Simulation summary

Crystal & Symmetry & Case & Method & Remark & Total spin moment ms of the cell [Bohr magnetons] & max. atomic spin moment ms [Bohr magnetons] \\
\hline
hexagonal Zn2CdTe3 & P63mc, no. 186 & Zn-site Al (AlZn) (site 1 of 2), 1 in 12 & r2SCAN & doubtful & 0.111 & 0.027 \\
orthorhombic ordered Ge0.5Si0.5O2 & Cmmm, no. 65 & neutral vacancy on the Ge sublattice (VGe), 24-atom cell & WC & doubtful: the moment doesn't fit the electron count, so bands are partly filled on this k-mesh & 3.607 & 0.589 \\